DFT results

[DFT-r2SCAN] NiTe2 (space group Pa-3, #205), lattice fixed to that of PdTe2: mean nearest-neighbor separation = 2.763 Å, ⟨dNN⟩ (Ni site, 6-fold coordination) = 2.763 Å
[DFT-r2SCAN] chalcopyrite CdGeAs2, -3.6% (100) biaxial strain, out-of-plane dimension fixed: mean nearest-neighbor separation = 2.438 Å, shortest Cd–X distance (X in the first shell) = 2.587 Å, maximum distance from Cd to its first-shell neighbors = 2.587 Å
[DFT-r2SCAN] Sn3S2Te (space group P-3m1, #164), lattice fixed to that of Pb3S2Te: mean nearest-neighbor separation = 3.061 Å, ⟨dNN⟩ (Sn site, 6-fold coordination) = 3.082 Å
[HSE06+D3] C6H3Cl3 (space group C2/c, #15), -2.4% (001) biaxial strain, out-of-plane dimension fixed: mean nearest-neighbor separation = 1.314 Å, shortest H–X distance (X in the first shell) = 1.081 Å, maximum distance from H to its first-shell neighbors = 1.081 Å
[rVV10] C6H8Al2O4 (space group P-1), +2% uniaxial strain along [001], other dimensions held: mean nearest-neighbor separation = 1.156 Å, shortest H–X distance (X in the first shell) = 0.979 Å, maximum distance from H to its first-shell neighbors = 1.097 Å
[DFT-r2SCAN] CoRuMo (space group Amm2, #38), +1% (001) biaxial strain, out-of-plane dimension fixed: mean nearest-neighbor separation = 2.578 Å, shortest Mo–X distance (X in the first shell) = 2.564 Å, maximum distance from Mo to its first-shell neighbors = 2.879 Å
[DFT-r2SCAN] Ir2Ta (space group Cmmm, #65), -4.5% [100] uniaxial strain, lateral dimensions fixed: mean nearest-neighbor separation = 2.684 Å, shortest Ir–X distance (X in the first shell) = 2.670 Å, maximum distance from Ir to its first-shell neighbors = 2.885 Å
[DFT-HSE06] AlLaTeSe (space group Pm, #6), -2.25% [010] uniaxial strain, lateral dimensions fixed: mean nearest-neighbor separation = 2.713 Å, shortest Se–X distance (X in the first shell) = 2.465 Å, maximum distance from Se to its first-shell neighbors = 2.566 Å
[DFT-r2SCAN] Cu2ZnSnSe4 (space group I-42m), +4.5% shear strain between [110] and [001]: mean nearest-neighbor separation = 2.433 Å, shortest Se–X distance (X in the first shell) = 2.403 Å, maximum distance from Se to its first-shell neighbors = 2.602 Å
[rVV10] V2FeTeSe5 (space group Cm, #8), lattice fixed to that of FeV2TeS5: mean nearest-neighbor separation = 2.445 Å, ⟨dNN⟩ (Se site, 3-fold coordination) = 2.497 Å
[DFT-PBEsol] AlBiB2O6 (space group C2, #5), shear strain of +1.12% between the [100] and [010] directions: mean nearest-neighbor separation = 1.481 Å, shortest B–X distance (X in the first shell) = 1.345 Å, maximum distance from B to its first-shell neighbors = 1.407 Å
[DFT-PBEsol] Ce2CuRuSi2 (space group P-4m2), +1.5% biaxial strain in the (001) plane, other dimensions held: mean nearest-neighbor separation = 2.650 Å, shortest Si–X distance (X in the first shell) = 2.451 Å, maximum distance from Si to its first-shell neighbors = 2.451 Å
[DFT-HSE06] monoclinic Cu2SiS3, +3% (001) biaxial strain, out-of-plane dimension fixed: mean nearest-neighbor separation = 2.203 Å, shortest Cu–X distance (X in the first shell) = 2.316 Å, maximum distance from Cu to its first-shell neighbors = 2.538 Å
[DFT-HSE06] Al5GaAs4Sb2 (space group P3m1, #156), shear strain of +1.8% between the [0001] and [1-100] directions: mean nearest-neighbor separation = 2.502 Å, shortest Sb–X distance (X in the first shell) = 2.584 Å, maximum distance from Sb to its first-shell neighbors = 2.665 Å
[DFT-PBEsol] TiCdN2 (space group I-42d, #122), lattice fixed to that of ZnTiN2: mean nearest-neighbor separation = 1.914 Å, ⟨dNN⟩ (Cd site, 4-fold coordination) = 2.114 Å
[DFT-r2SCAN] ZrSc2As3 (space group I4/mmm, #139), lattice fixed to that of Sc2TiAs3: mean nearest-neighbor separation = 2.674 Å, ⟨dNN⟩ (Zr site, 6-fold coordination) = 2.689 Å